PBEsol gives Pt at a Σ = 19 (116)[1-10] symmetric tilt GB in body-centred cubic Mo (one impurity atom per 0.61 nm²) (remark: the same calculation in r2SCAN missed its lab check) a segregation energy from a substitutional site in bulk Mo (negative if bound) (most stable site) of -1.57 eV.